DFT results

α-cristobalite SiO2(101) with 4.9 single silanols per nm², band of the Mo-Cl stretch of Cl bonded to Mo (one mode per cell) at the reacting site after the step O-MoCl4* + AlEt3 → O-MoEtCl3* + AlEt2Cl (earlier: MoCl5 binds at O-H and loses Cl as HCl), 1.6 nm² cell by DFT (PBEsol) (remark: such values missed their lab check in r2SCAN+rVV10; another conformer than in r2SCAN+rVV10; the product may have lower forms; less sure, as it couples to atoms that were held) → band position (harmonic approximation) 412 cm-1
Si(100)-(2×1), with one H on each dimer atom, band of the antisymmetric deformation of CH3 bonded to C (mixed with the scissor of CH2 bonded to C and N; 15 modes per cell) at the reacting site after the step Si-H* + Hf(NEt2)4 → Si-Hf(NEt2)3* + HNEt2, 1.2 nm² cell by rev-vdW-DF2 (remark: the product may have lower forms) → harmonic vibrational frequency (intensity-weighted average) 1427 cm-1